DFT results

When Ge3C (No. 156) (at 8 GPa) is calculated with LDA, the volume is 15.4 Å^3/atom.